Computed values

Crystal, Space group, Theory, Directionally averaged hole effective mass (harmonic mean) [m_e]
MgCdHgSe3, #115, r²SCAN, 0.290